Computed values

crystal & case & method & remark & result \\
\hline
C$_2$H$_4$* → CH$_2$CH* + H* on Ru(0001) precovered with 9.8 CH/nm² & 1.02 nm² cell & harmonic transition-state theory on r2SCAN+rVV10//rev-vdW-DF2 & the same calculation in rev-vdW-DF2 missed its lab check on clean surfaces' barriers; any barrier to entering the layer is left out & log10 of the reactive sticking probability at 300 °C, assuming no blocking by the layer 0.0 \\
bond scission in Rh(CH$_2$CHCH$_2$)$_3$* to give Rh(CH$_2$CHCH$_2$)$_2$* and CH$_2$CHCH$_2$* on Rh(111) with a pre-existing NH adlayer of density 5.7 nm⁻² & 1.57 nm² cell & harmonic transition-state theory on optB88-vdW//rev-vdW-DF2 & the same calculation in rev-vdW-DF2 missed its lab check on clean surfaces' barriers; any barrier to entering the layer is left out; no saddle, and the path may rise further; may be too fast, as any rise to the separated fragments isn't counted & log10 of the reactive sticking probability at 300 °C, assuming no blocking by the layer -4.3 \\
reaction Mo(CH2CHCH2)Cp(CO)2* → Mo(CH2CHCH)Cp(CO)2* + H* on Mo(110) precovered with 1.7 (Cp) per nm² & 1.75 nm² cell & harmonic transition-state theory on r2SCAN+rVV10//rev-vdW-DF2 & the same calculation in rev-vdW-DF2 missed its lab check on clean surfaces' barriers; no saddle, as the path falls straight to the products; may be too fast, as any rise to the separated fragments isn't counted & log10 of the reactive sticking probability at 300 °C, assuming no blocking by the layer 0.0 \\
reaction HCl* → Cl* + H* on Al-terminated θ-CuAl2(001) precovered with 5.5 Cl per nm² & 1.46 nm² cell & harmonic transition-state theory on rev-vdW-DF2 & this method missed its lab check on clean surfaces' barriers; any barrier to entering the layer is left out & log10 of the reactive sticking probability at 300 °C, assuming no blocking by the layer -2.4 \\
SiH$_2$I$_2$* → SiHI$_2$* + H* on Cu(111) & - & harmonic transition-state theory on rev-vdW-DF2 & this method missed its lab check on barriers; the barrier may be far too high, as the path may not begin at the reactant's lowest pose; it probably has a faster way to split; only an estimate, as no saddle converged; a reactant or product has no intact minimum & log10 of the probability of reaction per surface impingement from the gas at 300 °C 0.0 \\
the reaction N2H4* → NH2NH* + H* on Ir(111) precovered with 1.9 (MeCp) per nm² & 1.61 nm² cell & harmonic transition-state theory on optB88-vdW//rev-vdW-DF2 & the same calculation in rev-vdW-DF2 missed its lab check on clean surfaces' barriers; any barrier to entering the layer is left out & log10 of the reactive sticking probability at 300 °C, assuming no blocking by the layer -0.1 \\
surface reaction Si$_3$H$_8$(ad) → SiH$_3$SiHSiH$_3$(ad) + H(ad) on the Si termination of tetragonal MoSi$_2$(112) in the presence of preadsorbed Si (16.9 atoms per nm²) & 1.24 nm² cell & harmonic transition-state theory on rev-vdW-DF2 & this method missed its lab check on clean surfaces' barriers; the layer has a lower arrangement that the search missed; the surface itself rearranges; counts from the reactant's rearranged layer & log10 of the probability of reaction per surface impingement from the gas at 300 °C -2.6 \\
reaction Al(C2H5)3* → Al(C2H5)2* + C2H5* on Al/Ni-terminated NiAl(110) precovered with 4.3 CO per nm² & 0.94 nm² cell & harmonic transition-state theory on r2SCAN+rVV10//rev-vdW-DF2 & the same calculation in rev-vdW-DF2 missed its lab check on clean surfaces' barriers; may be too fast, as any rise to the separated fragments isn't counted & log10 of the reactive sticking probability at 300 °C, assuming no blocking by the layer 0.0 \\
reaction AlH2(Me-amd)* → AlH(Me-amd)* + H* on Al/Ir-terminated IrAl(110) & Me-amd: N,N'-dimethylacetamidinate & harmonic transition-state theory on rev-vdW-DF2 & this method missed its lab check on barriers & log10 of the probability of reaction per surface impingement from the gas at 300 °C 0.0 \\
the reaction SiF2* → SiF* + F* on Si-terminated C54-TiSi2(111) precovered with 17.6 Si per nm² & 1.36 nm² cell & harmonic transition-state theory on RPBE//rev-vdW-DF2 & the layer has a lower arrangement that the search missed; the barrier may be far too high, as the path may not begin at the reactant's lowest pose; the surface itself rearranges; the layer rearranges into a lower form than its reference; the search may have missed a lower arrangement of the layer & log10 of the probability of reaction per surface impingement from the gas at 300 °C -1.2 \\